Na2LiTaS4 (P-42m) by PET-OMat-S+D3(BJ) (machine-learned potential) → C44 0.96 GPa, isotropic Poisson ratio (VRH) 0.351, longitudinal wave velocity of the polycrystalline aggregate 2.621 km s⁻¹, polycrystalline transverse sound velocity 1.256 km s⁻¹, elastic Debye temperature θD 129.8 K
Zr2N2Se (P63/mmc), -1% (0001) biaxial strain by AM05 → strain energy per atom 3.326 meV per atom, mean in-plane stress (negative in compression) -3.478 GPa
BaSrAl4S4Se4 (C222), at 2 GPa by DFT-r2SCAN → lowest q = 0 optical phonon frequency ν_opt (minus sign if imaginary) 36.22 cm-1, mean electronic dielectric constant ε∞ 4.614, orientationally averaged refractive index in the long-wavelength limit 2.148
CaCuPtSi2 (I-4m2) by DFT-r2SCAN (remark: without LO-TO splitting) → ω_max(Γ) 401 cm-1
KTlPb2Cl6 (R3), +1% (10-10) biaxial strain by DFT-HSE06 → calculated direct band gap 3.903 eV
ordered HfSn0.5Si0.5O4 (Cmm2) by DFT-r2SCAN → harmonic average of the effective mass of holes over crystal directions 2.053 m0
BeMg4S5 (I-4m2) by DFT-PBEsol → elastic Debye temperature θD 389.3 K
ordered Sn0.2Si0.8C (Imm2) by DFT-HSE06 → calculated direct band gap 1.829 eV